Computed values

anatase TiO2 with 2 La for Ti and 1 O vacancy in 24 formula units (lowest arrangement found, stress-free, space group Pmm2, the ideal anatase cell's axes a ≤ b) was studied in DFT (LDA) (remark: the same calculation in r2SCAN+rVV10 missed its lab check; the anatase cell is partly reconstructed; the cell is polar, so this may be a frozen ferroelectric's response), where its relative weight of the soft mode in the phonon part of the permittivity (E ∥ a) equals 0.24 and its soft-mode share of the c-axis lattice permittivity equals 0.29.
Within DFT (LDA), BaZrO3 with the perovskite structure (biaxially strained (111) film, ε = 0%, space group C2/c, pseudo-cubic frame with a ≤ b ≤ c) (remark: the same calculation in r2SCAN+rVV10 missed its lab check; its symmetry isn't settled; r2SCAN+rVV10 missed a lab check of how strain shifts anatase's soft mode) is found to have a relative weight of the soft mode in the phonon part of the permittivity (E ∥ a) of 0.55 and a relative weight of the soft mode in the phonon part of the permittivity (E ∥ b) of 0.55.